Computed values

gaseous SbCl3(NHMe2)⁺, doublet, in loosely held pieces, cation of: trichloro(dimethylamine)antimony / ωB97X-D3(BJ) / Hirshfeld charge on the Sb atom 0.60 e / least positive Hirshfeld charge on one Cl atom -0.14 e / most positive Hirshfeld charge on one Cl atom -0.13 e / Hirshfeld spin population on the Sb atom 0.00 / lowest Hirshfeld spin population on one Cl atom 0.00 / highest Hirshfeld spin population on one Cl atom 0.01
cubic boron arsenide (#216), nearest-neighbor Si_B–v_B pair, most favourable atomic arrangement for each defect charge / DD-r2SCAN (remark: not checked against measurements) / relaxation volume (charge -2, Fermi level at the valence band top) 11.4 Å³ / relaxation volume (charge -2, Fermi level at the conduction band bottom) 13.5 Å³ / slope of the formation energy with tensile biaxial strain in the (001) plane (charge -2, Fermi level at the valence band top, minimum over orientations) -162 meV/% / slope of the formation energy with tensile biaxial strain in the (001) plane (charge -2, Fermi level at the valence band top, maximum over orientations) -152 meV/% / slope of the formation energy with tensile strain under uniaxial stress along [110] (charge -2, Fermi level at the valence band top, minimum over orientations) -87 meV/% / slope of the formation energy with tensile strain under uniaxial stress along [110] (charge -2, Fermi level at the valence band top, maximum over orientations) -65 meV/%
3C-silicon carbide (#216), Ag_Si, 3C polytype, charge -2, spin 1/2, about C3v symmetry, nucleus: C with 4 Si at 1.87 to 1.90 Å, 6.4 Å from the atom with the most spin, mean of 3 alike / r2SCAN on HSE06 geometries (remark: in a test radical the isotropic part was over 25% off the all-electron value) / isotropic ¹³C hyperfine coupling a 10.3 MHz / axial ¹³C hyperfine coupling b (A∥ = a + 2b) 1.45 MHz
bare Ge(100), with buckled dimers (p(2×2)), reaction InMe2* → InMe* + Me* (further dissociation; following InMe3 → InMe2* + Me*; the grafted In is bonded to two Ge of the surface), 1.28 nm² cell / HSE06-D3(BJ)//r2SCAN+rVV10 (remark: not checked against measurements) / reaction energy -0.72 eV / reaction energy (to the product, at the best site found) -1.11 eV
vitreous LaAlO3, reaction Al-O + H2 → Al-H + H-O of one molecule with one Al-O bond, at one typical 1.76 Å bond of the attacked AlO4 unit, leaving O shared by 2 Al and 1 La, its other bonds at 113° and 125° to this one / transition-state theory on r2SCAN+rVV10 (remark: not checked against measurements; a learned potential made the glass; other bonds change too; may be several orders of magnitude too high; the search is unsure in glasses with a metal; includes the molecule's move from another atom, where it may react more easily; the attacked bond doesn't fully break; no tunnelling or back reaction) / log10 of the rate constant in s⁻¹ (once the molecule is beside the bond, 25 °C) -6.9
regular Si-N bond near the interface of nitrided SiO2 on the polar faces of 4H-SiC, 0.3 Å into the amorphous SiO2 from interface 1, the Si face, (0001), of 4H-SiC against nitrided SiO2, total charge 0, reaction: Si-N + NH3 → Si-NH2 + H-N / HSE06 + transition-state theory with a kT/h prefactor (remark: one path at one site in one model; more than one step, with one saddle converged; not checked against measurements) / log10 of the zero-point-corrected forward rate per second (at 125 °C) -26.1 / log10 of the zero-point-corrected forward rate per second (at 400 °C) -9.9 / log10 of the zero-point-corrected reverse rate per second (at 125 °C) 2.2 / log10 of the zero-point-corrected reverse rate per second (at 400 °C) 6.8
2H-aluminum nitride, nearest-neighbor Ti_Al–Y_Al pair, defect charge -1, total spin 1, approximate point group Cs / PBEsol on HSE06 geometries / net spin on all the Al atoms 0.27 electrons / net spin on all the N atoms 0.32 electrons / net spin on all the Ti atoms 1.31 electrons / net spin on all the Y atoms 0.09 electrons
baddeleyite-type hafnium oxide, nearest-neighbor Y_Hf–H_i pair, total magnetic moment 1 μB for q = -1 and 0 μB for q = -2, metastable configuration at q = -2 / DFT (r2SCAN) (remark: one charge is never the lowest (negative U); the pair isn't bound at some charges; one charge would lose its carrier to a band; such energies were too low in their lab check) / vertical photoionization energy (electron release from charge -2) 0.28 eV
gaseous FeCpMe(CO)2⁺, doublet, cation of: dicarbonyl(cyclopentadienyl)(methyl)iron / ωB97X-D3(BJ) / shortest Fe-C distance (center to ligand) 1.854 Å / longest Fe-C distance (center to ligand) 2.164 Å / smallest C-Fe-C angle 84 degrees / largest C-Fe-C angle 94 degrees / smallest C-Fe-Cp angle 125 degrees / largest C-Fe-Cp angle 126 degrees
aqueous-phase reaction of OH⁻ with Si(SiH3)(OH)2-SiH3 (Si cluster model) that breaks the Si-Si bond, associative attack at 1 molar etchant, with 6 more water molecules included explicitly / LC-ωPBE-D3(BJ)/SMD//B3LYP-D4 (remark: this method missed its lab check) / Gibbs energy barrier at 25 °C (largest rise from the reactants or any minimum reached first) 52.5 kJ/mol / log10 of the Eyring rate per bond in s⁻¹ (25 °C, 1 mol/L of etchant) 3.6
reaction SiH3CH3* → CH3* + SiH3* on Si-terminated MnP-type RhSi(011) (axes b < a < c) precovered with 8.8 Cl per nm², periodic surface cell of 1.58 square nanometres / RPBE//rev-vdW-DF2 (remark: the saddle has no imaginary mode on a rigid slab; it binds differently on the clean surface) / energy of the transition state less that on the clean surface, both relative to the gas 0.08 eV
single bismuth adatom at an A-type step, with its square microfacet, on Cu(111) / transition-state theory on r2SCAN+rVV10 (remark: this method missed its lab check on barriers) / rate per path of descending the step by a hop (25 °C) 27 s⁻¹ / rate per path of descending the step by a hop (100 °C) 3500 s⁻¹ / rate per path of descending the step by a hop (250 °C) 910000 s⁻¹ / rate per path of descending the step by a hop (400 °C) 2e+07 s⁻¹
bare β-Mo2N-type tetragonal W2N(001), ordered monolayer of the amine C18H39N (R-NH2 → RNH2*, R = octadecyl), 3.64 molecules/nm², 2 per cell / rev-vdW-DF2 (remark: not checked against measurements; the uncoated surface has a lower, rebuilt form) / reaction energy per molecule (from the uncoated surface and the gas, negative if favourable) -2.85 eV / reaction energy per area (from the uncoated surface and the gas, negative if favourable) -10.4 eV/nm²
wurtzite AlN with Ga on 4.17% of the cation sites and Gd on 4.17% of the cation sites, stress-free, one quasi-random Al44Ga2Gd2N48 cell, single domain / r2SCAN+rVV10 (remark: not checked against measurements) / elastic constant C11 375 GPa / elastic constant C12 140 GPa / elastic constant C13 111 GPa / elastic constant C33 361 GPa / elastic constant C44 111 GPa
near-interfacial O_i defect in an a-Al2O3/a-InGaZn4O7 stack, 4.4 Å from interface 1 in a-Al2O3, bonded to 3 Al for q = +2 and to 4 Al for q = -2 / hybrid DFT (HSE06) (remark: one site in one model; a metastable level; the defect moves or rebonds away from this site; this method missed its lab check; includes rebonding) / mass-weighted displacement ΔQ between the charge states (0/-1) 20.7 amu^½ Å
pristine wurtzite ZnO(10-10), C atom (bonded to 3 H and O) of intact adsorbed MeOH, at a coverage of 0.75/nm² / r2SCAN ΔSCF on r2SCAN+rVV10 geometries / core-level C 1s binding energy (from the vacuum level of the adsorbate-free surface, calibrated to one measured line) 291.81 eV
amorphous In-Ga-O with In:Ga = 2:1, O atom (bonded to 5 In; 2.97 Å from the defect) at interstitial H (charge +1; as a hydroxyl; nearest metals Ga at 2.6 Å, In at 2.7 Å, In at 2.8 Å, In at 2.8 Å and Ga at 3.1 Å) / HSE06 on r2SCAN geometries (remark: such values missed their lab check; a learned potential made the glass) / quadrupole coupling C_Q of ¹⁷O 2.70 MHz
vitreous As2Se3, one CO2 molecule, most stable site in a single supercell, center 2.81 Å from the nearest unperturbed host atom, shortest guest–host distance d(O–As) = 3.11 Å / r2SCAN on r2SCAN+rVV10 geometries (remark: not checked against measurements; a learned potential made the glass) / solution energy (from the free gas, negative if bound) 0.06 eV
CuSbP2S6 (monolayer, CuInP2S6-type), antipolar configuration, cell rows with alternating polarization, in-plane lattice fixed to the polar form / r2SCAN+rVV10 (remark: not checked against measurements) / energy relative to the polar form -3.3 meV per 10-atom cell
alpha-quartz SiO2 (P3221), C on Si's site next to a vacancy of O, net spin 0 μB at charge -2 and 1 μB at charge -3, in a metastable form at charge -2 / HISS (remark: it has rearranged away from the named sites; an unsure charge correction; such values missed their lab check) / vertical photoionization energy (electron release from charge -3) 3.42 eV / vertical emission energy if radiative (hole capture at charge -3) 5.55 eV
zinc-blende CdTe (F-43m), Cl on Te's site / HSE06 + a hydrogenic model with r2SCAN's band mass (remark: spin-orbit coupling matters here, and is left out; this method missed its lab check) / transition level above valence band (+1/0) 1.56 eV / transition level below conduction band (+1/0) 0.01 eV; vs measured: CdTe (F-43m): defect level below the conduction band 27 meV (for Cl, donor, Cl on Te site, halogen-compensated semi-insulating, transient EBC drift mobility), defect level below the conduction band 0.014 eV (for Cl, donor, Te site)
a-InGaZnO (In:Ga:Zn = 2:1:2), In atom (with a share of the trapped electrons; neighbours O at 2.14, 2.15 and 2.35 Å; nearest metal Zn at 2.71 Å; 3.26 Å from the defect) at interstitial H (charge -1; as a hydroxyl; nearest metals Ga at 2.3 Å, Zn at 2.4 Å, In at 2.9 Å, Zn at 3.1 Å and In at 3.3 Å) / DFT (r2SCAN) (remark: a learned potential made the glass; the structure isn't a minimum in HSE06; metals trap two of the electrons, and in HSE06 such forms are almost never as stable as charge +1; includes a lasting rearrangement of the glass) / gain of s electrons in the atom's sphere (relative to the same atom without the defect) 0.23
oxidative-addition intermediate in the homogeneous gas reaction between RuH2(PF3)3 and SiH2Cl2 that produces RuH3(SiHCl2)(PF3)3, singlet state, old and new bonds both present / PBE0-D3(BJ)//ωB97X-D3(BJ) (remark: not checked against measurements) / enthalpy at 298 K relative to the separated reactants -141.9 kJ/mol
nickel interstitial in amorphous InGaZnO4, E_F halfway between the valence and conduction band edges / DFT (r2SCAN) (remark: not checked against measurements; a learned potential made the glass) / most stable charge state 2 e
Ti solute at the Ir(111)∥bcc-Ta(110) CSL interface, one impurity atom per 0.77 nm², near-coincidence match of 6:5 surface cells, in-plane rotation 19.5°, misfit accommodated by straining the tantalum 0.8% and -1.3% / DFT (r2SCAN) (remark: this method missed its lab check; an idealized interface, with no sites tried inside the Ta; the conductor would break within itself first) / Rice-Wang change in the work of separation per solute atom (negative if embrittling) (solute on the Ir fracture surface) -0.56 eV / change in the work of separation per area (solute on the Ir fracture surface) -0.12 J/m²
amorphous-phase In2O3, O atom (bonded to 4 In at 2.08 to 2.43 Å), non-defective cell, melt-quench realization 6 / DFT (r2SCAN) (remark: such values missed their lab check; a learned potential made the glass) / quadrupole coupling C_Q of ¹⁷O 3.46 MHz / field-gradient asymmetry η 0.53
bare m-ZrO2(-111) surface, N atom (bonded to H, C and Si, and to Zr of the surface; donating an H bond to O) of intact adsorbed SiH2(NHtBu)2, at a coverage of 0.75/nm² / PBEsol ΔSCF on r2SCAN+rVV10 geometries (remark: its lab check passed, but had no case like this) / core-level N 1s binding energy (from the vacuum level of the adsorbate-free surface, calibrated to one measured line) 403.25 eV
rearranged form of amorphous Si3N4 with NH2 and NH, one impact of a neutral 5 eV H atom, incident along the normal, aimed at a point 0.1 Å from the highest Si atom, on a line that passes 0.60 Å from H 0.7 Å above the top and 0.66 Å from N at the top, slab at 0 K / DFT (r2SCAN) (remark: not checked against measurements; a longer run might end differently; one trajectory, not a mean; a learned potential made the glass; too near zero to tell its sign) / lasting energy change (of the relaxed slab holding the H and whatever left it, at rest, over the untouched slab and the free projectile) 0.03 eV
the reaction N2O* → N2* + O* on Ir(111) precovered with 2.5 Me-amd per nm², 1.61 nm² cell, Me-amd: N,N'-dimethylacetamidinate / r2SCAN+rVV10//rev-vdW-DF2 (remark: the same calculation in rev-vdW-DF2 missed its lab check on clean surfaces' barriers; the clean surface's cell may differ in width) / energy of the transition state less that on the clean surface, both relative to the gas -0.49 eV
reaction Rh(EtCp)(chd)* → Rh(cyclo[C(CHCH3)CHCHCHCH])(chd)* + H* on Rh(111) precovered with 7.6 CO per nm², 1.57 nm² cell, chd: 1,3-cyclohexadiene / rev-vdW-DF2 / C-H distance in the transition state (breaking bond) 1.53 Å / magnitude of the transition state's imaginary frequency (rigid slab) 923 cm-1 / net Bader charge on the adsorbate in the transition state 0.61 e / zero-point correction to the forward barrier -0.14 eV
aqueous conversion of [Ce(C6H5O7)(H2O)5]⁺ (dodecahedral, singlet, ligand bound by 1 alcohol O and 2 carboxyl O, protonated at carboxyl O) to [Ce(C6H5O7)(H2O)6]⁺ (capped square antiprismatic, singlet, ligand bound by 1 alcohol O and 2 carboxyl O, protonated at carboxyl O), balanced by liquid water; ligand, in any protonation state: citrate / ωB97M-V/SMD//B3LYP-D4 with 12 explicit outer waters and a learned potential's vibrations (remark: not checked against measurements; unsure by about 10 kJ/mol) / standard Gibbs energy change at 25 °C 11.0 kJ/mol
bare GeO2(110) in the rutile structure, ordered monolayer of the carboxylic acid C13H26O2 (R-COOH → RCOO* + H*, R = dodecyl, H* on a surface anion), 3.74 molecules/nm², 2 per cell / BEEF-vdW on rev-vdW-DF2 geometries (remark: not checked against measurements; sensitive to the slab's thickness) / reaction energy per molecule (from the uncoated surface and the gas, negative if favourable) -2.31 eV